alpha-NaAlO2 (R-3m): theory against experiment

Density. Calculations give 3.487 g/cm³ with PBE, 3.59 g/cm³ with PBEsol, 3.62 g/cm³ with PBE0, 3.62 g/cm³ with r2SCAN+U, 3.714 g/cm³ with LDA, 3.62 g/cm³ with HSE06, 3.7 g/cm³ with r2SCAN0, 3.65 g/cm³ with r2SCAN+rVV10, 3.66 g/cm³ with r2SCANh and 3.63 g/cm³ with r²SCAN. Experiment gives 3.61 g/cm³ (α-NaFeO2 type, high-pressure form, synthesised at 110 kbar and 900 C).

Lattice constant a. Calculations give 2.873 Å with PBEsol, 2.848 Å with LDA, 2.9 Å with PBE and 2.863 Å with r²SCAN. In the lab it is 2.868 Å (α-NaFeO2 type, high-pressure form, synthesised at 110 kbar and 900 C).

Lattice constant c. Calculations give 16.08 Å with PBE, 15.81 Å with r²SCAN, 15.9 Å with PBEsol and 15.65 Å with LDA. Measurements give 15.88 Å (α-NaFeO2 type).